Computed values

formula & space group & system & theory & remark & result \\
\hline
aqueous conversion of [Cu(C5H7NO4)(H2O)3] (square pyramidal, doublet, ligand bound by 1 amine N and 1 carboxyl O) to [Cu(C5H7NO4)(H2O)] (square planar, doublet, ligand bound by 1 amine N and 2 carboxyl O) & - & balanced by liquid water; ligand, in any protonation state: L-glutamate & ωB97M-V/SMD//B3LYP-D4 with no outer waters & not checked against measurements & standard Gibbs energy change at 25 °C 2.8 kJ/mol \\
amorphous InGaZnO4 of low density (5.53 g/cm³) & - & Zn atom (neighbours O at 1.88, 1.95, 2.05 and 2.12 Å; nearest metal In at 2.96 Å; 2.42 Å from the defect) at an O vacancy (charge +1; the missing O was bonded to 2 In and 2 Zn; nearest metals In at 1.9 Å, In at 2.2 Å, Zn at 2.4 Å, Zn at 3.1 Å and Zn at 3.6 Å) & LAK on r2SCAN geometries & a learned potential made the glass; this form is never the stable one in HSE06 & net s spin on the atom (in its PAW sphere) 0.005 electrons; net p spin on the atom (in its PAW sphere) 0.003 electrons; net d spin on the atom (in its PAW sphere) 0.006 electrons \\
interstitial F in amorphous In-Ga oxide (In:Ga = 1:5) & - & at a site where it rests at charge -1 as a fluoride ion, with F bonded to Ga at 1.87 Å, Ga at 2.16 Å, Fermi level at the conduction band minimum, against ½F2 & r2SCAN & a learned potential made the glass; not checked against measurements; one site in one model & formation energy (charge -1) -3.17 eV \\
clean Cu(111) surface & - & reaction Hf(MeCp)2Me(OMe) → Hf(MeCp)2(OMe)* + Me* (Hf(MeCp)2Me(OMe) = methoxo(methyl)bis(methylcyclopentadienyl)hafnium) at a full inhibitor layer of 3-hexyne (bound by hexyne → C6H9* + ½ H2; 2.7 per nm²), 1.48 nm² surface unit cell & r2SCAN+rVV10 & an unconfirmed saddle; the inhibitors move aside, over an unknown barrier & Bader charge of the reacting Cu atom at the transition state 0.35 e; Bader charge of the reacting Hf atom at the transition state 2.09 e; Bader charge of the reacting C atom at the transition state -0.30 e \\
Mn_2/ML-WS2 (ML = monolayer) & - & lowest-energy structure lying parallel to the surface & r2SCAN+rVV10 & its magnetic state differs between methods & shortest Mn-Mn distance within the cluster 2.67 Å; shortest distance to a surface S atom 2.50 Å; net Bader charge on the cluster 1.00 e; net Hirshfeld spin moment on the cluster 9.5 μB; adhesion energy against the free cluster frozen in this shape (positive if bound) 1.54 eV \\
m-ZrO2 (111) slab in vacuum (P21/c, 5 cation layers) & - & pristine surfaces, ε_biaxial = +1.5% & LDA on r2SCAN+rVV10 geometries & not checked against measurements & surface energy (mean of both faces, relative to the equally strained crystal) 1.6 J/m²; energy relative to the bulk monoclinic (P21/c) phase without strain 528.1 meV per cation; energy of the equally strained crystal that it was cut from relative to the bulk monoclinic (P21/c) phase without strain 31.1 meV per cation; magnitude of the difference between its faces' vacuum levels 0.00 eV \\
monoclinic HfO2 & P21/c & Si on O's site, on the 4e site with 3 Hf + 1 O neighbours at a mean 2.19 Å & G0W0@r2SCAN + r2SCAN relaxation energies & the host's gap may be too narrow; the carriers probably lie mostly on the host's atoms; not converged with the cell's size; not checked against measurements & transition level above valence band (0/-2) 4.93 eV \\
B + Ag system (two neutral atoms in free space) & - & pair potential normalized to the Coulomb repulsion of the bare nuclei, lowest electronic state obtained & scalar-relativistic r2SCAN & not checked against measurements & screening function (0.9 Å apart) 0.0152; screening function (1 Å apart) 0.0101; screening function (1.1 Å apart) 0.00662; screening function (1.2 Å apart) 0.00425; screening function (1.3 Å apart) 0.00258; screening function (1.4 Å apart) 0.00137 \\
step Hf(N(CH3)2)(NH)* → Hf(NH)* + N(CH3)2* on the Hf/N-terminated HfN(100) surface & - & - & harmonic transition-state theory on r2SCAN+rVV10//rev-vdW-DF2 & the same calculation in rev-vdW-DF2 missed its lab check on barriers; the program warned about an electronic state & log10 of the forward rate constant in s⁻¹ (200 °C) -1.7; log10 of the forward rate constant in s⁻¹ (300 °C) 0.9; log10 of the forward rate constant in s⁻¹ (400 °C) 2.6; log10 of the backward rate constant in s⁻¹ (300 °C, per site at unit coverages) 9.0 \\
the reaction Zn(C2H5)* + H* → Zn* + C2H6* on Co(0001) & - & - & optB88-vdW//rev-vdW-DF2 & this method puts whole depositions too far uphill & reaction energy (each species adsorbed separately) -0.10 eV \\
an adlayer of Cp on N-terminated ε-TaN(10-11) & - & 1.96 nm² cell & rev-vdW-DF2 & - & work function (0.5 per nm²) 4.00 eV; mean Bader charge per adsorbate (0.5 per nm²) -0.98 e; work function (1.0 per nm²) 3.73 eV; mean Bader charge per adsorbate (1.0 per nm²) -0.72 e; work function (1.5 per nm²) 3.56 eV; mean Bader charge per adsorbate (1.5 per nm²) -0.84 e \\
diplatinum silicide & I4/mmm, tetragonal & vacancy on the Si sublattice & PBEsol + dilute-defect thermodynamics & not checked against measurements & effective formation energy at low temperature (stoichiometric crystal) 1.26 eV \\